DFT results

When EtCOOH adsorbed on amorphous SiO2 with 4.1 Si-CH3 per nm² (adsorbed as the whole molecule, 0.69 per square nanometre) is calculated with rev-vdW-DF2//r2SCAN+rVV10 (remark: not checked against measurements; one small patch, and a learned potential made the glass; at best metastable, as a reacted form is lower in r2SCAN+rVV10), the E_ads (negative for stable adsorption) is -0.55 eV.

We ran r2SCAN meta-GGA on an O atom (bonded to 2 In and 2 Zn; 3.50 Å from the defect) at interstitial H (charge -1; as H on metal; nearest metals Zn at 1.7 Å, Zn at 1.8 Å, In at 2.4 Å, In at 3.2 Å and Ga at 3.2 Å) in amorphous In-Ga-Zn oxide (In:Ga:Zn = 4:2:3) (remark: such values missed their lab check; a learned potential made the glass; usually not the lowest form at this charge; includes a lasting rearrangement of the glass) and found that its ¹⁷O QCC (C_Q) is -1.42 MHz and its electric field gradient asymmetry parameter is 0.88.

When the loss of one H atom from adsorbed CH3C(O)2CHC(CH2)O to the Mo(111) surface, leaving CH3C(O)2CC(CH2)O* and H* is calculated with optB88-vdW//rev-vdW-DF2 (remark: the same calculation in rev-vdW-DF2 missed its lab check), the activation energy (E_a) relative to the adsorbed reactant state is 0.99 eV.

We ran DFT-LDA on planar-constrained hexagonal h-ZnO with 4.17% of the cations replaced by Be (stress-free, Zn46Be2O48 SQS supercell, one configuration) (remark: not checked against measurements) and found that its unit-cell edge length a is 3.338 angstrom and its c lattice parameter is 4.446 angstrom.

When perovskite CaTiO3 with 6 Ca replaced by Y and 6 Ti by Al in a supercell of 8 formula units (one quasi-random cell, stress-free, space group Pm, pseudocubic axes a ≤ b ≤ c, single domain at 0 K and fixed strain) is calculated with DFT (PBEsol) (remark: not checked against measurements; the perovskite cell's tilts and polarity may come from its cation order; r2SCAN+rVV10 overestimates undoped CaTiO3's permittivity), the a-axis relative permittivity between −1 and +1 MV/cm is 25.5, the induced polarization P_ind (1 MV/cm, E ∥ a) is 2.17 μC cm⁻² and the stored energy density at 1 MV/cm along a is 1.08 J/cm³.

We ran r2SCAN+rVV10//rev-vdW-DF2 on adsorbed N2H4 on Rh(211) (remark: the same calculation in rev-vdW-DF2 missed its lab check on binding energies; the slab's lower magnetic state isn't used) and found that its harmonic ΔG_ads at 200 °C, 10 Pa is -0.70 eV, its harmonic ΔG_ads at 300 °C, 10 Pa is -0.45 eV and its harmonic ΔG_ads at 400 °C, 10 Pa is -0.20 eV.

We ran RPBE + Boltzmann transport on Ta2AlC MAX phase (P63/mmc) (remark: the same calculation in r2SCAN missed its lab check) and found that its electron-phonon resistivity at 295 K along [100] is 10.7 uOhm cm, its c-axis phonon-limited resistivity at 295 K is 52.4 uOhm cm and its phonon-limited electrical resistivity at 295 K, averaged over directions is 14.6 uOhm cm.

When an O atom (bonded to 2 In and 1 Zn; to 2 In and 2 Zn without the defect; 2.70 Å from the defect) at an O vacancy holding one H (charge -1; as H on metal; the missing O was bonded to 1 In, 1 Ga and 2 Zn; nearest metals Zn at 1.9 Å, Zn at 2.1 Å, In at 2.7 Å, Ga at 2.7 Å and Zn at 3.1 Å) in InGaZnO4 (amorphous) is calculated with HSE06 on r2SCAN geometries (remark: such values missed their lab check; a learned potential made the glass; metals trap two of the electrons, and in HSE06 such forms are almost never as stable as charge +1), the ¹⁷O QCC (C_Q) is 4.48 MHz.

When Al0.75Sc0.25N:Mg,O (layered hexagonal, planarity enforced, Mg = 2.08% of cations, O = 2.08% of anions) (stress-free, Al35Sc12MgN47O SQS supercell, one configuration) is calculated with r2SCAN+rVV10, the CN_eff(N) is 4.6, the average bond length l_av of N is 1.996 angstrom, the CN_eff(O) is 4.4 and the average bond length l_av of O is 2.034 angstrom.

We ran ωB97M-V/SMD//B3LYP-D4 on the aqueous cleavage of the Si-N bond of Si(OH)3-NH2 (a cluster model of silicon nitride) by F⁻ with NH4⁺ (3 further explicit waters, etchant at 1 mol/L, its parts already together, associative path) (remark: this method missed its lab check; ωB97M-V's Si-N barriers are far below those from measured etch rates) and found that its Gibbs free energy barrier at 25 °C (largest rise from the reactants or any preceding minimum) is 40.8 kJ mol⁻¹ and its log10 of the reaction rate per bond in 1/s from the Eyring equation at 25 °C with the preassociated etchant complex at 1 M is 5.6.

We ran harmonic transition-state theory on rev-vdW-DF2 on Ru(cyclo-CH2CHCHCHCHCH)(C6H6)* → Ru(C6H6)* + cyclo-CH2CHCHCHCHCH* on Ru(10-11) (remark: this method missed its lab check on barriers) and found that its decadic logarithm of the forward rate coefficient in s⁻¹ at 200 °C is 10.5, its decadic logarithm of the forward rate coefficient in s⁻¹ at 300 °C is 11.0, its decadic logarithm of the forward rate coefficient in s⁻¹ at 400 °C is 11.3 and its log10 of the reverse reaction rate per site in s⁻¹ at unit coverages and 300 °C is 8.8.

When the bond scission of adsorbed CCHCHCHC that gives CHCHC* and CHC* on the Si-terminated (110) surface of Mo3Si is calculated with harmonic transition-state theory on rev-vdW-DF2 (remark: this method missed its lab check on barriers), the decadic logarithm of the forward rate coefficient in s⁻¹ at 200 °C is 0.4, the decadic logarithm of the forward rate coefficient in s⁻¹ at 300 °C is 2.5, the decadic logarithm of the forward rate coefficient in s⁻¹ at 400 °C is 4.0 and the log10 of the reverse reaction rate per site in s⁻¹ at unit coverages and 300 °C is 2.0.

We ran PBE0-D3(BJ)//ωB97X-D3(BJ) on NH2⁻ formation from gaseous SnCl(NH2) by electron-induced ion-pair dissociation, leaving SnCl⁺ (remark: not checked against measurements) and found that its thermochemical threshold at 0 K is 9.82 eV.

We ran r2SCAN+rVV10//rev-vdW-DF2 on the reaction SiHF* → SiF* + H* on W(110) (remark: not checked against measurements) and found that its reaction energy with each species adsorbed separately is -0.53 eV.

When the reaction H* + H* → H2(g) (recombinative desorption) at an adatom and the nearest rest atom (N-H and Ga-H) on H-covered GaN(0001)-(2×2) surface with N adatoms (surface supercell of 1.05 nm²) is calculated with ωB97M-V//r2SCAN+rVV10 (remark: r2SCAN+rVV10 missed its lab check on barriers), the E_act is 3.44 eV and the reverse barrier height with respect to the products in their adsorbed state is 0.43 eV.

We ran r2SCAN meta-GGA on Sn_Hf–C_O in monoclinic HfO2 (charge +2, at a 3-fold site of O, C1 symmetry, local vibrational mode: the highest of 3) and found that its KE(defect C)/KE(mode) is 0.77, its mode kinetic energy fraction on O at 1.39 Å from the defect's C is 0.15, its mode kinetic energy fraction on O at 1.45 Å from the defect's C is 0.04 and its mode kinetic energy fraction on O at 1.44 Å from the defect's C is 0.03.

When Si(100)-(2×1) with one H on each dimer atom and adsorbed HfCl4 (adsorbed as the whole molecule, 0.85 per square nanometre) is calculated with r2SCAN+rVV10, the deformation energy of the substrate is 0.03 eV, the distortion energy of the adsorbate, E_dist,ads is 0.11 eV, the interaction energy of adsorbate and substrate frozen in their adsorbed geometries is -0.60 eV, the E_ads,nl (nonlocal dispersion part of the adsorption energy) is -0.36 eV, the ZPE change on adsorption is 0.01 eV and the ω_max of the adsorbate (harmonic) is 387 1/cm.

We ran r2SCAN-D4//ωB97X-D3(BJ) on the gas-phase dissociative ionization e⁻ + ZrCl3(OMe) → ZrCl2(OMe) + Cl⁺ + 2 e⁻ (remark: not checked against measurements) and found that its thermochemical threshold at 0 K is 18.05 eV.

When an O atom (bonded to 3 Ga at 1.86 to 1.97 Å) in amorphous In-Ga-O with In:Ga = 1:5 (pristine, quenched model 1) is calculated with HSE06 on r2SCAN geometries (remark: such values missed their lab check; a learned potential made the glass), the ¹⁷O QCC (C_Q) is 6.89 MHz.

We ran ωB97M(2)//PBE0-D3(BJ) on the gas-phase reaction Pb(OtBu)2 → Pb(OtBu) + OtBu (remark: not checked against measurements) and found that its bond dissociation energy at 298 K (as an enthalpy) is 284.9 kJ mol⁻¹.

We ran r2SCAN meta-GGA on wurtzite AlN with Li on 4.17% of the cation sites and Ti on 8.33% of the cation sites (stress-free, one quasi-random Al42Ti4Li2N48 cell) (remark: the same calculation in r2SCAN+rVV10 missed its lab check) and found that its ε_∞,⊥ is 4.55 and its ε_zz^∞ (z ∥ c) is 4.81.

When the aqueous oxidation of the Ga-P bond of GaCl2(H2O)-PH2 (a cluster model of GaP) by Br2 (3 further explicit waters, etchant at 1 mol/L, multistep oxidation) is calculated with PBE0-D3(BJ)/SMD//B3LYP-D4 (remark: this method missed its lab check; in ωB97M-V/SMD it lies below a neighboring minimum, so is no barrier from that side; includes the metal's uptake of water; the metal may hold too few waters), the G(TS2) − G(separated reactants) for the Ga–P bond-breaking step at 25 °C is -147.0 kJ mol⁻¹.

We ran LC-ωPBE-D3(BJ)/SMD//B3LYP-D4 on the aqueous cleavage of the Si-O bond of SiF2-O in the ring SiF2O(SiH2O)3 (a cluster model of SiO2) by F⁻ (with 3 extra explicit water molecules and 1 M etchant, via an associative route) (remark: this method missed its lab check; the change with temperature is unreliable) and found that its log₁₀(k_TST/s⁻¹) per bond (80 °C, [etchant] = 1 M) is 5.0.

We ran r2SCAN meta-GGA on Co migration by the interstitial mechanism in ZrN (Fm-3m) and found that its Bader charge of Co in the lowest-energy configuration is 0.15 e, its local magnetic moment on Co in the most stable configuration is 0.0 Bohr magnetons, its relaxation volume Ω_rel of the lowest-energy state is 14.1 Å³, its shortest Co-N distance in the lowest-energy state is 2.03 angstrom and its shortest Co-Zr distance in the lowest-energy state is 2.25 angstrom.

When P at the coincidence interface of Rh(111) with O-terminated α-quartz SiO2(0001) (one solute atom per 0.81 nm², matched at 13:4 surface cells, rotated by 13.9°, SiO2 strained by -1.5% and -1.5%) is calculated with RPBE (remark: not checked against measurements; an idealized interface, with no sites tried inside the SiO2; a lower, rearranged form isn't counted), the impurity segregation energy from substitutional solution in bulk rhodium, energetically most favourable site (negative if bound) is -1.38 eV.

When the gas-phase reaction [GaMe2(NMe2)]2 → 2 GaMe2(NMe2) is calculated with a collision-limit estimate on CCSD(T)//PBE0-D3(BJ) (remark: not checked against measurements), the upper-bound log10 k(p→∞) at 200 °C, with k in s⁻¹ is -0.9, the upper-bound log10 k(p→∞) at 300 °C, with k in s⁻¹ is 2.7 and the upper-bound log10 k(p→∞) at 400 °C, with k in s⁻¹ is 5.2.

We ran r2SCAN meta-GGA on an O atom (bonded to 3 In and 1 Zn at 2.12 to 2.28 Å) in non-crystalline In–Ga–Zn oxide with [In]:[Ga]:[Zn] = 10:1:1 (pristine, quenched model 3) (remark: such values missed their lab check; a learned potential made the glass) and found that its ¹⁷O QCC (C_Q) is -1.95 MHz and its electric field gradient asymmetry parameter is 0.49.

When the etch step (*Si)2GeCl2 + Cl(g) → (*Si)GeCl3 + *Si• (Cl• breaking the Ge-Si back bond, from the Ge side; once the site has reacted with 1 Cl2) on Si0.5Ge0.5(100)-(2×1) with one Cl per dimer atom (Ge site, starting bonds (Å): Cl 2.14, Cl 2.24, Si 2.37, Si 2.46, cell 1.22 nm²) is calculated with HSE06-D3(BJ)//r2SCAN+rVV10 (remark: this method missed its lab check on barriers; includes the strain of a crowded layer; its electronic state is in doubt; one random arrangement of the alloy; semilocal DFT tends to lower or remove radicals' barriers; the etchant has already bound at the start; the path was followed in a higher electronic state; the saddle may be that of another motion; without the halogen atom's spin-orbit coupling), the saddle-point energy relative to the separated reactants is -0.94 eV.

When an isolated Xe⁰–Os⁰ atom pair (lowest electronic state obtained, classical binary collision, repulsive part of the potential only, energy in the centre-of-mass frame) is calculated with scalar-relativistic CCSD(T) (remark: not checked against measurements; less sure, as one determinant describes the pair poorly), the transport cross-section σ_tr at E = 100 eV is 5.87 Å², the transport cross-section σ_tr at E = 300 eV is 3.85 Å², the transport cross-section σ_tr at E = 1000 eV is 2.22 Å² and the transport cross-section σ_tr at E = 3000 eV is 1.24 Å².

We ran r2SCAN+rVV10 on a Cl atom (in BCl2; bonded to B) of reacted BCl3 (split into BCl2 (on Co and Si) and Cl (on Co and Si)) on clean Si-Co-Si trilayer-terminated CoSi2(111) (coverage 0.91 × 10¹⁴ cm⁻²) (remark: other products may be lower) and found that its interatomic distance between bonded Cl and B atoms is 1.78 angstrom and its vertical position with respect to the top non-H surface atom prior to adsorption is 2.7 angstrom.

We ran r2SCAN meta-GGA on an O atom (bonded to 2 In and 2 Zn; to 1 In and 2 Zn without the defect; 2.97 Å from the defect) at an O vacancy (charge 0; the missing O was bonded to 1 In, 1 Ga and 2 Zn; nearest metals Ga at 1.7 Å, Zn at 1.8 Å, Zn at 1.9 Å, In at 2.6 Å and Ga at 3.3 Å) in non-crystalline In–Ga–Zn oxide with [In]:[Ga]:[Zn] = 3:1:2 (remark: such values missed their lab check; a learned potential made the glass; the sign means little, as η is near 1) and found that its ¹⁷O QCC (C_Q) is 3.87 MHz and its electric field gradient asymmetry parameter is 0.93.

When an In atom (neighbours O at 2.07, 2.09, 2.11, 2.17 and 2.17 Å; nearest metal Zn at 3.08 Å; 2.55 Å from the defect) at interstitial H (charge 0; as H on metal; nearest metals Zn at 1.7 Å, Zn at 2.0 Å, Zn at 2.5 Å, In at 2.6 Å and Zn at 3.0 Å) in non-crystalline In–Ga–Zn oxide with [In]:[Ga]:[Zn] = 5:1:6 is calculated with HSE06 on r2SCAN geometries (remark: a learned potential made the glass; the structure isn't a minimum in HSE06; this form is never the stable one in HSE06), the local s spin magnetization inside the PAW sphere is -0.002 electrons, the p-projected spin density integrated over the atomic PAW sphere is -0.003 electrons and the d-projected spin population within the atomic PAW sphere is 0.001 electrons.